DFT results

When the bismuth tantalum niobium oxide Bi4Ta6Nb12O13 (P4/mmm, No. 123) (temperature: 1600) is calculated with PET-OMat, by classical dynamics at 300 K, the linear thermal expansion at 300 K in dynamics under a universal potential is 7.9 10⁻⁶/K.